{"compound": "germanium selenide", "space_group": "Pmn21", "method": "rVV10", "mass per unit volume [g/cm3]": 5.124, "average nearest-neighbor distance [angstrom]": 2.638, "a [angstrom]": 4.046, "cell parameter along the b axis [angstrom]": 4.133, "c [angstrom]": 5.876, "avg. NN distance at the Se site (3 neighbors) [angstrom]": 2.712, "experimental value": "GeSe (orthorhombic, Pnma): density 5.529 g/cm³"}
{"compound": "Sn3CdPb2Se6", "space_group": "C2/m", "method": "DFT-PBEsol", "lowest zone-center optical phonon frequency (negative if imaginary) [1/cm]": 24.12}
{"compound": "TaNaKRbSe4", "space_group": "I-4", "method": "N12", "harmonic mean of the directional hole effective masses [m_0]": 1.495, "frequency of the highest optical mode at Γ in the computed cell [1/cm]": 271.2}
{"compound": "Bi2NbTaO10", "space_group": "Amm2", "method": "r²SCAN+D3(BJ)", "average ε∞": 4.313, "static refractive index n(0) averaged over directions": 2.077}
{"compound": "ZnCuY2P2O2", "space_group": "P-4m2", "method": "DFT-r2SCAN", "remark": "without LO-TO splitting", "highest optical phonon frequency at Γ [1/cm]": 548}
{"compound": "LiBrF2", "space_group": "P63/mmc", "method": "r²SCAN+D3(BJ)", "electron band mass [m_0]": 0.83}
{"compound": "Ni2IrGe4", "space_group": "R-3m", "method": "DFT-HSE06", "remark": "without LO-TO splitting", "highest optical phonon frequency at Γ [1/cm]": 255}
{"compound": "Ba4H4At3Cl", "space_group": "I4mm", "method": "DFT-PBEsol", "mean atomic volume [Å^3/atom]": 28.1}